When iron at the silicon position (Fe(Si)) in 3C-SiC (3C polytype, charge 0, spin 2, about C3v symmetry, nucleus: Fe with 4 C at 1.97 to 1.99 Å, part of the defect and with the most spin) is calculated with DD-PBE0 on HSE06 geometries (remark: may be spin-contaminated), the spin-up minus spin-down electron count in the atom's Voronoi cell is 3.424 electrons.

When Al on Hf's site next to La on Hf's site in monoclinic HfO2 (space group P21/c) (charge -1, spin 1/2, about C1 symmetry, nucleus: La with 8 O at 2.23 to 3.26 Å, part of the defect, 2.47 Å from the atom with the most spin) is calculated with PBEsol on HSE06 geometries (remark: this charge is never the stable one), the spin-up minus spin-down electron count in the atom's Voronoi cell is 0.017 electrons.

When a selenium–oxygen defect pair (Se(Si)–O(i)) in diamond cubic Si (space group Fd-3m) (charge +1, spin 1/2, about Cs symmetry, nucleus: Si with 4 Si at 2.35 to 2.36 Å, 3.7 Å from the atom with the most spin, mean of 2 alike) is calculated with PBEsol on HSE06 geometries (remark: probably depends on the cell's size), the spin-up minus spin-down electron count in the atom's Voronoi cell is 0.013 electrons.